First-principles data

According to r2SCAN+rVV10, Sb2C6PF9 (space group Pm, #6) has a bulk modulus of 48 GPa.

At the hybrid DFT (HSE06) level, Na2PaF7 (space group C2/c, #15) shows a calculated least direct gap of 6.45 eV.

At the an optimally tuned hybrid (PBE-based, with a spin-orbit correction) level, KSr2I4Br (space group I4/mcm, #140) shows a calculated excess of the least direct gap over the band gap, by the optimally tuned hybrid of 0.00 eV.

According to DFT (r2SCAN), Ba4ZrV3O12 (space group P4mm) has a volume of 13.2 Å³/atom.